First-principles data

When La on Ca's site next to a vacancy of Ca in CaF2 [Fm-3m] (charge -1, atom: Ca with 8 F at 2.25 to 2.41 Å, 3.8 Å from the defect) is calculated with DFT-r2SCAN, the Bader charge of Ca (ground state) is 1.69 e and the change in the Bader charge of Ca (from the perfect crystal) is 0.00 e.